Computed values

gamma′-trinickel aluminide in Pm-3m by MEAM (force field) → mean atomic volume 11.4 Å^3/atom